Computed values

DFT (r2SCAN) gives a Sc3Si5(101) slab (space group Fdd2, No. 43) (outermost layer Si, subsurface 2 Si) a work function Φ of 4.30 eV.
DFT (r2SCAN) predicts that a La2C2Cl(001) slab (space group C2/c, No. 15) (outermost layer La, subsurface C) has a work function Φ of 2.49 eV.
DFT (r2SCAN) predicts that the (011) surface of MnFeCo6 (space group Amm2) (ending in MnCo over FeCo) has a work function Φ of 3.92 eV.
DFT (r2SCAN) predicts that an AgRu2P4O14(001) slab (space group P-1, No. 2) (outermost layer a half layer of AgRu, subsurface O) has a work function Φ of 5.47 eV.